Simulation summary

Crystal	Space group	Functional	Result
Sc2TiO5	Cmc21	r²SCAN	band gap's slope at 300 K -0.49 meV/K; band gap's zero point shift -652 meV; band gap's shift at 300 K -715 meV; band gap's change from 0 to 300 K -63 meV; mean electronic permittivity 4.40
GaN	-	r²SCAN	band gap's slope at 300 K (by thermal expansion) -0.10 meV/K; band gap's zero point shift (by thermal expansion) -55 meV; band gap's shift at 300 K (by thermal expansion) -68 meV
half-Heusler ScNiSb	-	r²SCAN	band gap's slope at 300 K (by vibrations at a fixed lattice) -0.17 meV/K; band gap's zero point shift (by vibrations at a fixed lattice) -31 meV; band gap's shift at 300 K (by vibrations at a fixed lattice) -63 meV
YAl7N8	Cm	r²SCAN	band gap's slope at 300 K (by vibrations at a fixed lattice) -0.70 meV/K; band gap's zero point shift (by vibrations at a fixed lattice) -459 meV; band gap's shift at 300 K (by vibrations at a fixed lattice) -574 meV
GaAl3P4	P-43m	r²SCAN	band gap's slope at 300 K (by thermal expansion) 0.01 meV/K; band gap's zero point shift (by thermal expansion) 7 meV; band gap's shift at 300 K (by thermal expansion) 8 meV
In2S3	Cc	r²SCAN	band gap's slope at 300 K (by thermal expansion) 0.01 meV/K; band gap's zero point shift (by thermal expansion) 5 meV; band gap's shift at 300 K (by thermal expansion) 13 meV
MgCdTe2	P3m1	r²SCAN	band gap's slope at 300 K (by thermal expansion) -0.06 meV/K; band gap's zero point shift (by thermal expansion) -14 meV; band gap's shift at 300 K (by thermal expansion) -23 meV
Ag2CdGeS4	Pna21	r²SCAN	band gap's slope at 300 K (by vibrations at a fixed lattice) -0.23 meV/K; band gap's zero point shift (by vibrations at a fixed lattice) -85 meV; band gap's shift at 300 K (by vibrations at a fixed lattice) -120 meV